DFT results

bare (111)-oriented rhodium surface, surface Rh atom (bonded to 9 Rh, and to Cl and Si of the adsorbate; 0.1 Å above the adsorbate-free surface's top heavy atom) beside intact adsorbed SiCl2, adsorbed at an areal density of 1.01/nm²
functional: PBEsol ΔSCF on r²SCAN+rVV10 geometries
remark: its lab check passed, but had no case like this; at best metastable, as a reacted form is lower
Rh 3d5/2 BE (vs. E<sub>F</sub>, one-point calibration to experiment): 306.93 eV
Rh 3d5/2 chemical shift referenced to the substrate's own Rh 3d5/2 line: -0.29 eV